When the (10-11) facet of rhombohedral Ir2PdY4 (space group #166) (12.3 Å film) is calculated with DFT (PBEsol), the WF is 2.90 eV.
When the (100) facet of tetragonal GeIn4S3 (space group #139) (13.9 Å film) is calculated with DFT (PBEsol), the WF is 4.18 eV.
We ran HSE03 on the (100) surface of Ti5Te (space group Cmmm) (6.0 Å film) and found that its WF is 3.81 eV.
We ran TASK on a sheet of Mo3S10Ta2 and found that its WF is 5.93 eV.
When the (001) facet of orthorhombic CuHf6Zn5 (space group #71) (20.7 Å film) is calculated with r2SCAN meta-GGA, the WF is 4.40 eV.
We ran r2SCAN+SOC on the (10-10) facet of hexagonal Ca2Ir3V (space group #194) (4.7 Å film) and found that its WF is 2.95 eV.
When the (100) facet of tetragonal Na2NiO2Rb (space group #139) (9.3 Å film) is calculated with DFT (PBEsol), the WF is 2.09 eV.
When the (110) facet of tetragonal CoFe2MnNi2 (space group #99) (6.9 Å film) is calculated with HSE06 hybrid DFT, the WF is 4.28 eV.
We ran DFT (PBEsol) on the (001) facet of orthorhombic Ga2Os (space group #70) (6.5 Å film) and found that its WF is 4.69 eV.
We ran r2SCAN meta-GGA on the (100) facet of orthorhombic Ba6InMg2 (space group #69) (9.1 Å film) and found that its WF is 2.50 eV.
When a (001) film of Se (about 11 Å thick, with S for the outermost Se) is calculated with r2SCAN+D3(BJ), the WF is 4.84 eV.
When the (110) surface of NbNi4Al5 (space group P4/mmm) (8.1 Å film) is calculated with DFT (PBEsol), the WF is 4.62 eV.
When the (100) surface of MoCoNi2Si5 (space group Imm2) (7.6 Å film) is calculated with r2SCAN meta-GGA, the WF is 4.54 eV.
When the (11-20) facet of trigonal AuIn2NiPd (space group #156) (6.6 Å film) is calculated with r2SCAN meta-GGA, the WF is 4.50 eV.
We ran mBEEF on As replacing Te (As_Te) (next to 3 Ti) in a sheet of ordered Zr0.25Ti0.75Te2 (1 in 24) (remark: doubtful) and found that its WF is 5.45 eV.
When the (100) surface of Sc5Co (space group C2/m) (10.1 Å film) is calculated with DFT (PBEsol), the WF is 3.20 eV.
When the (001) facet of cubic NTi3Zn2 (space group #213) (8.4 Å film) is calculated with DFT-LDA, the WF is 3.79 eV.
When the (100) surface of AgSO4 (space group I-4) (8.8 Å film) is calculated with MS-PBEl, the WF is 7.11 eV.
When the (10-11) facet of rhombohedral Ge2Mn3 (space group #166) (12.6 Å film) is calculated with r2SCAN meta-GGA (remark: doubtful), the WF is 4.36 eV.
When a (001) film of AlAu2 (about 11 Å thick, with Ag for the outermost Au) is calculated with r2SCAN meta-GGA, the WF is 3.91 eV.
We ran HSE06 hybrid DFT on the (0001) facet of rhombohedral NiPd3Sb8 (space group #148) (3.7 Å film) and found that its WF is 4.22 eV.
When the (100) facet of orthorhombic GeY (space group #62) (11.8 Å film) is calculated with HSE06 hybrid DFT, the WF is 2.32 eV.
We ran vdW-DF2 on the (100) surface of Pt5NiGeSi2 (space group I-4m2) (3.9 Å film) and found that its WF is 5.15 eV.
We ran r2SCAN meta-GGA on the (110) facet of monoclinic Al5Co2Ir2Ni (space group #10) (7.9 Å film) and found that its WF is 4.44 eV.